{"formula": "4H-SiC", "sg": "P63mc", "case": "C on Si's site", "xc": "hybrid DFT (HSE06)", "magnetic moment (q = 0) [μB]": 0}
{"formula": "rutile TiO2", "sg": "P42/mnm, No. 136", "case": "pair made of the H interstitial and a Nb atom occupying a Ti lattice site (H_i–Nb_Ti)", "xc": "hybrid DFT (HSE06)", "remark": "sensitive to the host's soft mode", "magnetic moment (q = +2) [μB]": 0, "magnetic moment (q = 0) [μB]": 2}
{"formula": "InGaZnO4", "sg": "P2/m, No. 10", "case": "pair made of a Ga-site vacancy and a N atom occupying an O lattice site (V_Ga–N_O), an ordered alloy", "xc": "hybrid DFT (HSE06)", "remark": "the host may rearrange around N_O–v_Ga(+4); N_O–v_Ga(+4) may not be converged", "magnetic moment (q = +4) [μB]": 0}
{"formula": "diamond cubic Si", "sg": "Fd-3m, No. 227", "case": "pair made of a substitutional As impurity and a substitutional As impurity (As_Si–As_Si)", "xc": "hybrid DFT (HSE06)", "magnetic moment (q = +2) [μB]": 0, "magnetic moment (q = +1) [μB]": 1, "magnetic moment (q = 0) [μB]": 0}
{"formula": "low quartz (SiO2)", "case": "pair made of a Zr atom occupying a Si lattice site and a Zr atom occupying a Si lattice site (Zr_Si–Zr_Si)", "xc": "hybrid DFT (HSE06)", "magnetic moment (q = +1) [μB]": 1, "magnetic moment (q = 0) [μB]": 0, "magnetic moment (q = -1) [μB]": 1}
{"formula": "theta-Al2O3", "sg": "C2/m, No. 12", "case": "pair made of the H interstitial and an O-site vacancy (H_i–V_O)", "xc": "hybrid DFT (HSE06)", "remark": "the atom fills the vacancy", "magnetic moment (q = +1) [μB]": 0}
{"formula": "monoclinic ZrO2", "sg": "P21/c, No. 14", "case": "pair made of a Ge atom occupying a Zr lattice site and a Ca atom occupying a Zr lattice site (Ge_Zr–Ca_Zr)", "xc": "hybrid DFT (HSE06)", "magnetic moment (q = -2) [μB]": 0, "magnetic moment (q = -4) [μB]": 0}
{"formula": "cubic Y2O3", "sg": "Ia-3, No. 206", "case": "pair made of a Zr atom occupying an Y lattice site and a Hf atom occupying an Y lattice site (Zr_Y–Hf_Y)", "xc": "hybrid DFT (HSE06)", "magnetic moment (q = +2) [μB]": 0, "magnetic moment (q = +1) [μB]": 1, "magnetic moment (q = 0) [μB]": 0, "magnetic moment (q = -1) [μB]": 1}